ZnCu$_2$GeSe$_4$ [I$\bar{4}$], (110) face, CuGeSe$_2$ termination above CuZnSe$_2$, from the bulk band edges
functional: HSE06
conduction band minimum below the vacuum level: 4.3 eV

CrB-type MoB, (001) face, MoB termination above MoB
functional: r2SCAN
scalar surface stress ½ Tr f (positive if tensile): 3.6 N/m

PbTe$_{1-x}$S$_x$ (x = 0.886) [Fm$\bar{3}$m], random alloy
functional: r2SCAN+rVV10
avg. NN spacing (Pb–Te): 3.15 angstrom
avg. NN spacing (Pb–S): 2.99 angstrom

AlZn$_2$CuS$_4$ [I$\bar{4}$2m], S vacancy (V$_{\mathrm{S}}$)
functional: r2SCAN with HSE06 band edges
emission bandwidth at 300 K for electron capture by a center of charge +2: 0.59 eV

Cs$_3$AsS$_4$ [Pnma], substitutional Cl on the S site (Cl$_{\mathrm{S}}$), 4c position, (x, y, z) = (0.21, 0.25, 0.75)
functional: r2SCAN+rVV10 with HSE06 band edges
no-phonon line energy for electron trapping by the defect in charge state +1: 2.00 eV
d$_{FC}$ (electron capture, initial charge state +1): 1.17 eV
average phonon energy for electron capture in charge state +1: 32 meV
Huang–Rhys factor (lower bound) for electron capture in the +1 charge state: 36.8
classical barrier for electron capture by multiphonon emission at a center of charge +1: 0.15 eV
PL peak position for radiative electron capture by the +1 charge state: 0.83 eV

TiPd6In [P4/mmm], (101) surface, ending in 0.5 Pd (out of 2 Pd) over PdIn, 2 Pd and TiPd
functional: r2SCAN
work function Φ: 4.3 eV

Sr$_4$Hf$_{1.857}$Ti$_{1.143}$O$_{10}$ [I4/mmm], random alloy
functional: r2SCAN
volume: 14 Å³ per atom

ZrO$_2$ [P4$_2$/nmc], Ta at an interstitial site (Ta$_{\mathrm{i}}$)
functional: r2SCAN with HSE06 band edges
remark: further charges may be stable
luminescence band width at 300 K for capture of a hole by the defect with charge +3: 0.52 eV